Computed values

formula	space group	case	functional	remark	result
ordered Zn0.5Cd0.5O	P-4m2	-	PBEsol	-	Hill-averaged shear modulus GH 24.89 GPa; E_VRH 69.97 GPa; ΔE_mix vs. F-43m CdO and F-43m ZnO 20.78 meV atom⁻¹; Poisson's ratio (Hill) 0.405; aggregate compressional wave velocity VP 4.996 km/s; polycrystalline transverse sound velocity 1.993 km/s
In8TeSeS6	Cm	-	RPBE+D3	doubtful: it includes the strain energy of another functional's geometry	ΔE_mix vs. Pm In4SeS3 and Pm In4TeS3 3.337 meV atom⁻¹
hexagonal gadolinium oxide(0001) surface	-	slab thickness = 6.0 Å	PBE	-	surface energy γ 0.71 J/m^2
CdMgZn2S3Se	Cm	-	WC	-	volume per atom 22.1 A^3/atom
vanadium(III) oxychloride	Pmmn	nanosheet, 2 layers thick	r2SCAN+D3(BJ)	-	electron affinity χ 5.54 eV
η-AuSn4	Ccce	(001) surface, 10.0 Å film	PET-MAD-S 1.6 (machine-learned potential)	-	surface energy γ 0.44 J/m^2
β-germanium nitride	-	neutral Ge interstitial (Ge_i), supercell of 28 atoms	B3LYP	doubtful: the moment doesn't fit the electron count, so bands are partly filled on this k-mesh	calculated widest gap in the density of states around EF 2.188 eV; calculated highest occupied to lowest unoccupied eigenvalue gap 0.000 eV; total magnetic moment per cell 1 μB; maximum local spin moment 0.381 μB
Pd6GeSi2(10-10) surface	P-62m	slab thickness = 5.7 Å	r2SCAN	-	average nearest-neighbor distance 2.391 Å; slab thickness d between the centres of the outermost atoms 4.198 Å; smallest interatomic separation 2.348 Å